Simulation summary

r²SCAN predicts that the (001) surface of Lu3Mg2GaGe2O12 (space group I41/acd) has a surface energy γ of 1.6 J m⁻².